Calculated properties

- Au(110) deposited on TlBr(110): r2SCAN+rVV10 with HSE06 band edges (remark: this method failed a lab check: a barrier's change between two metals on one substrate) electron barrier 0.626 eV, hole barrier 1.22 eV
- Al(100) deposited on CdZnTe2(001) [zincblende (100)]: r2SCAN+rVV10 with HSE06 band edges (remark: this method failed a lab check: a barrier's change between two metals on one substrate) electron barrier 0.826 eV, hole barrier 0.704 eV
- Fm-3m YB12(110) on Fm-3m MgS(100), fit 2: r2SCAN+rVV10 with HSE06 band edges (remark: this method failed a lab check: a barrier's change between two metals on one substrate) electron barrier 1.37 eV, hole barrier 2.46 eV
- SiTe2(0001) deposited on cubic ZnS(110), lattice match 4: r2SCAN+rVV10 with HSE06 band edges (remark: this method failed a lab check: a barrier's change between two metals on one substrate) electron barrier 1.68 eV, hole barrier 1.72 eV
- TiSi2(010) [Cmcm] deposited on c-BN(100), lattice match 2: r2SCAN+rVV10 with HSE06 band edges (remark: this method failed a lab check: a barrier's change between two metals on one substrate) electron barrier 4.09 eV, hole barrier 1.71 eV
- ML MoTe2 supported on Mo(110): r2SCAN+rVV10 with HSE06 band edges (remark: this method failed a lab check: a barrier's change between two contacts, against spectra) electron barrier 0.632 eV, hole barrier 0.744 eV
- cubic TaN(100) deposited on YF3(010), lattice match 2: r2SCAN+rVV10 with HSE06 band edges (remark: this method failed a lab check: a barrier's change between two metals on one substrate) electron barrier 2.43 eV, hole barrier 7.88 eV
- Pbcn Mo2C(101) on P42/mnm TiO2(100), fit 3: r2SCAN+rVV10 with HSE06 band edges (remark: this method failed a lab check: a barrier's change between two metals on one substrate) electron barrier 0.467 eV, hole barrier 2.91 eV
- Zr5Si3/InAs(100) Schottky contact: r2SCAN with HSE06 band edges (remark: this method failed a lab check: a barrier's change between two contacts on one III–V crystal; this method failed a lab check: a barrier's change between two nitrides or other such compounds on Si or Ge) electron barrier -0.244 eV, hole barrier 0.493 eV
- P4/nmm HfSiS(001) on F-43m BeS(100): r2SCAN+rVV10 with HSE06 band edges (remark: this method failed a lab check: a barrier's change between two metals on one substrate) electron barrier 2.55 eV, hole barrier 1.52 eV
- Al(100) deposited on Sm2O2Te(101), lattice match 3: r2SCAN+rVV10 with HSE06 band edges (remark: this method failed a lab check: a barrier's change between two metals on one substrate; 4f levels left out) electron barrier 1.16 eV, hole barrier 0.870 eV
- Zn/Si(110) Schottky contact: r2SCAN with HSE06 band edges electron barrier 0.609 eV, hole barrier 0.510 eV; vs expt.: Zn on Si: Schottky barrier for electrons = 0.75 eV (300 K, n-type), Schottky barrier for holes = 0.5 eV (p-type)
- ML GaTe supported on RhTe2: r2SCAN+rVV10 with HSE06 band edges (remark: this method failed a lab check: a barrier's change between two contacts, against spectra) electron barrier 1.03 eV, hole barrier 1.09 eV
- Gd3Si5/InP(110) Schottky contact: r2SCAN with HSE06 band edges (remark: this method failed a lab check: a barrier's change between two contacts on one III–V crystal; this method failed a lab check: a barrier's change between two nitrides or other such compounds on Si or Ge; 4f levels left out) electron barrier -0.0871 eV, hole barrier 1.42 eV
- YZn(110) deposited on SrS(100), lattice match 2: r2SCAN+rVV10 with HSE06 band edges (remark: this method failed a lab check: a barrier's change between two metals on one substrate) electron barrier 0.290 eV, hole barrier 3.13 eV
- a-Ge2Ta2O9/GaN gate stack: r2SCAN with hybrid band edges (remark: a learned potential made the glass; this method failed a lab check: barrier for electrons) electron barrier 1.67 eV
- monolayer SnO on TiSe2: r2SCAN+rVV10 with HSE06 band edges (remark: this method failed a lab check: a barrier's change between two contacts, against spectra) electron barrier 2.99 eV, hole barrier 1.00 eV
- LaPt2(111) deposited on AlN(11-20): r2SCAN+rVV10 with HSE06 band edges (remark: this method failed a lab check: a barrier's change between two metals on one substrate) electron barrier 2.92 eV, hole barrier 2.73 eV
- LaPb3(111) deposited on K3Sb(10-10), lattice match 2: r2SCAN+rVV10 with HSE06 band edges (remark: this method failed a lab check: a barrier's change between two metals on one substrate) electron barrier 0.171 eV, hole barrier 0.697 eV
- YZn(100) deposited on LiCl(100): r2SCAN+rVV10 with HSE06 band edges (remark: this method failed a lab check: a barrier's change between two metals on one substrate) electron barrier 2.23 eV, hole barrier 5.66 eV
- Fm-3m Al(110) on R-3m SrCN2(01-12), fit 2: r2SCAN+rVV10 with HSE06 band edges (remark: this method failed a lab check: a barrier's change between two metals on one substrate) electron barrier 1.52 eV, hole barrier 2.89 eV
- Tl(10-10) deposited on ZrSe3(001): r2SCAN+rVV10 with HSE06 band edges (remark: this method failed a lab check: a barrier's change between two metals on one substrate) electron barrier 0.407 eV, hole barrier 0.540 eV
- Au(110) deposited on SrIn2P2(10-10): r2SCAN+rVV10 with HSE06 band edges (remark: this method failed a lab check: a barrier's change between two metals on one substrate) electron barrier 1.31 eV, hole barrier -0.306 eV
- SrRuO3(100) deposited on cubic ZnS(110), lattice match 2: r2SCAN+rVV10 with HSE06 band edges (remark: this method failed a lab check: a barrier's change between two metals on one substrate) electron barrier 1.62 eV, hole barrier 1.79 eV